First-principles data

[r2SCAN + Landauer transport] Σ3 (11-1)/(-1-15)[1-10] asymmetric tilt grain boundary in rock-salt HfN (remark: this method missed its lab check on pure metals' clean boundaries; may not be converged): specific resistance = 1.82 fΩ m², mean electron reflection probability (incident from the (11-1) grain) = 68.8 %, mean electron reflection probability (incident from the (-1-15) grain) = 66.3 %, Landauer conductance per area = 0.3708 ×10¹⁵ S/m²
[PBEsol ΔSCF on r2SCAN+rVV10 geometries] SiO2(101) (α-cristobalite, single SiOH: 4.9 nm⁻²), Ta atom (bonded to 5 F, and to O of the surface) of intact adsorbed TaF5, coverage 0.61 per nm² (remark: its lab check passed, but had no case like this; its calibration, in a metal, may not carry over; less sure, as electrons probably drifted into a level that the hole pulls down; less sure for a transition metal in a compound): core-level Ta 4f7/2 binding energy (from the vacuum level of the adsorbate-free surface, calibrated to one measured line) = 33.94 eV
[HSE06 on r2SCAN geometries] low-density amorphous InGaZnO4 (5.24 g/cm³), O atom (bonded to 1 In, 1 Ga and 1 Zn; to 1 In, 1 Ga and 2 Zn without the defect; 1.85 Å from the defect) at an O vacancy (charge +2; the missing O was bonded to 1 In and 3 Zn; nearest metals In at 2.2 Å, Zn at 2.3 Å, Zn at 2.4 Å, Zn at 2.5 Å and Ga at 3.6 Å) (remark: such values missed their lab check; a learned potential made the glass; includes a lasting rearrangement of the glass): quadrupole coupling C_Q of ¹⁷O = 5.99 MHz
[r2SCAN on r2SCAN+rVV10 geometries] clean (0001) surface of ruthenium, intact adsorbed SF4, coverage 0.99 per nm² (remark: at best metastable, as a reacted form is lower): work function with the adsorbate = 5.68 eV